Calculated properties

β-Si<sub>3</sub>N<sub>4</sub>(0001) with surface densities of 6.0 NH<sub>2</sub>/nm² and 6.0 NH/nm², etch step (*N)2SiF2 + HF(g) + H2O(g) → (*N)SiF3 + *NH + H2O(g) (HF breaking the Si-N back bond, with H2O as the proton's relay; once the site has reacted with 1 HF; the site also has a dative bond to *NH2), lateral cell area of 1.50 nm² by transition-state theory on r2SCAN+rVV10 (remark: this method missed its lab check on barriers; a higher saddle may lie on the way; a lower path may exist) -> log10 of the rate coefficient in s⁻¹ for crossing the activation barrier from the adsorbed state, 25 °C -9.0, log10 of the rate coefficient in s⁻¹ for crossing the activation barrier from the adsorbed state, 250 °C 0.4, log10 of the rate coefficient in s⁻¹ for crossing the activation barrier from the adsorbed state, 600 °C 5.4
SiO<sub>2</sub>(101) (α-cristobalite, 4.9 single silanols/nm²), reaction O-SiH2I* + N2O → O-SiHI(OH)* + N2 (oxidant's insertion; following O-H* + SiH2I2 → O-SiH2I* + HI; the grafted Si is bonded to one O of the surface), periodic cell with a 1.63 nm² cross section by transition-state theory on HSE06-D3(BJ)//r2SCAN+rVV10 with a ωB97M-V cluster correction (remark: not checked against measurements) -> log10(k<sub>f</sub>/s⁻¹) at 300 °C starting from the adsorbed pre-reaction complex -4.9, log10(k<sub>f</sub>/s⁻¹) at 400 °C starting from the adsorbed pre-reaction complex -2.3
hydrogen-terminated germanium (110) with one Ge-H bond per top-layer atom, etch step (*Ge)(*GeH)Ge(OH)2 + H2O(g) + NH3(g) → (*Ge)Ge(OH)3 + *GeH2 + NH3(g) (H2O breaking the Ge-Ge chain bond, with NH3 as the proton's relay; once the site has reacted with 1 H2O), periodic slab with a lateral area of 1.36 nm² by transition-state theory on HSE06-D3(BJ)//r2SCAN+rVV10 (remark: r2SCAN+rVV10 missed its lab check on barriers) -> log₁₀[k(25 °C)/s⁻¹] for reaction from the adsorbed complex -15.9, log₁₀[k(250 °C)/s⁻¹] for reaction from the adsorbed complex -3.9, log₁₀[k(600 °C)/s⁻¹] for reaction from the adsorbed complex 2.5
otherwise H-covered Si(110), reaction Ge2H5* + H* → GeH2* + GeH4(g) (elimination from an adsorbed fragment; the group's GeH3 leaves with the other site's H, and its Ge atom bonds to that site) at two bonded surface atoms (Ge-Ge2H5 and Ge-H), 1.25 nm² cell by transition-state theory on RPBE//r2SCAN+rVV10 (remark: not checked against measurements; the saddle may be that of another motion; this method's largest rise lies between other states) -> decimal log of the per-second rate constant for surmounting the reaction barrier at 400 °C 0.7, decimal log of the per-second rate constant for surmounting the reaction barrier at 600 °C 3.9, decimal log of the per-second rate constant for surmounting the reaction barrier at 800 °C 5.9, decimal log of the per-second rate constant for surmounting the reaction barrier at 1000 °C 7.3
hydroxylated α-phase Al<sub>2</sub>O<sub>3</sub>(0001) at 15.3 bridging OH per nm², reaction O-H* + (O)2Ta(NtBu)(NEt2)* → (O)3Ta(NtBu)* + HNEt2 (later ligand exchange; following O-H* + Ta(NtBu)(NEt2)3 → O-Ta(NtBu)(NEt2)2* + HNEt2 and then O-H* + O-Ta(NtBu)(NEt2)2* → (O)2Ta(NtBu)(NEt2)* + HNEt2; the grafted Ta is bonded to two O and one OH of the surface), periodic cell with a 1.37 nm² cross section by transition-state theory on RPBE//r2SCAN+rVV10 (remark: r2SCAN+rVV10 missed its lab check on barriers) -> decimal log of the per-second rate constant for surmounting the reaction barrier at 100 °C 10.6, decimal log of the per-second rate constant for surmounting the reaction barrier at 200 °C 11.1, decimal log of the per-second rate constant for surmounting the reaction barrier at 300 °C 11.4, decimal log of the per-second rate constant for surmounting the reaction barrier at 400 °C 11.7
rebonded SB step model of otherwise clean Si(001)-(2 × 1), reaction BH2* → BH* + H* (decomposition of an adsorbed fragment; the group's H moves to a surface Si atom that is three or more bonds from its site, and its B atom bonds to a surface Si atom that is two bonds from its site) at two neighbouring rebonded atoms at a step's foot (Si-BH2 and Si-H), 4.73 nm² slab cell by transition-state theory on HSE06-D3(BJ)//r2SCAN+rVV10 (remark: r2SCAN+rVV10 missed its lab check on barriers; a bare dimer is flat rather than buckled in some state; a spin crossing wasn't calculated; its electronic state is in doubt; the steps were kept buckled, though a level form with spins is lower in some methods; the surface rearranged as it relaxed) -> log10 of k in 1/s for the activated step at a temperature of 400 °C -1.1, log10 of k in 1/s for the activated step at a temperature of 600 °C 2.2, log10 of k in 1/s for the activated step at a temperature of 800 °C 4.3, log10 of k in 1/s for the activated step at a temperature of 1000 °C 5.8
AlN(10-10) slab whose top Al atoms each carry one NH<sub>2</sub> and whose top N atoms each carry one H, reaction N-AlMe2* + NH2 → N-AlMe(CH2)* + NH3 (hydrogen abstraction by a radical; following N-H* + AlMe3 → N-AlMe2* + CH4; the grafted Al is bonded to one N and one NH2 of the surface), periodic cell with a 0.93 nm² cross section by transition-state theory on HSE06-D3(BJ)//r2SCAN+rVV10 (remark: not checked against measurements) -> log10(k<sub>f</sub>/s⁻¹) at 100 °C starting from the adsorbed pre-reaction complex 8.7